Simulation summary

Compound, Space group, Method, Result
Cu2NiMn3O8, C2/m, r²SCAN+U, volume 11.8 Å³/atom
LiNbO2 (lithium niobite), "P-6m2, hexagonal", DFT-r2SCAN, bulk modulus 165 GPa
AgGa6Br6Cl5, P1, "r²SCAN, without spin-orbit coupling, averaged at 300 K, over all directions", mean hole mass 1.09 mₑ
Sr7LaMnNb15O48, "P1, triclinic", DFT-r2SCAN, bulk modulus 125 GPa
Fe2MnSn(110), "P4/mmm, tetragonal", DFT-r2SCAN, work function 4.02 eV
MgGa2GeO6, R3, DFT-r2SCAN, volume 9.6 Å³/atom
Sc3TaC3, I4132, r²SCAN+rVV10, energy above competing phases -11 meV/atom; states at Fermi level 0.30 per eV per atom
Lu3As5O12, R3, DFT-HSE06, energy of formation -2.18 eV/atom